DFT results

Within HSE06 ΔSCF on r²SCAN+rVV10 geometries, a surface Hf atom (bonded to 5 O and 2 F, and to F of the adsorbate; 1.3 Å below the adsorbate-free surface's top heavy atom) beside reacted NF3 (split into NO (with O from the slab, with no bond to the surface) and 3 × F (on Hf)) on fluorinated m-HfO2(001) with 7.6 bridging F/nm² (at a coverage of 0.95/nm²) (remark: its lab check passed, but had no case like this; one of several forms of this termination; the surface is metastable, as it has a lower form; other products may be lower; less sure for a transition metal in a compound) is found to have a XPS chemical shift of Hf 4f7/2 from the substrate component of 0.47 eV.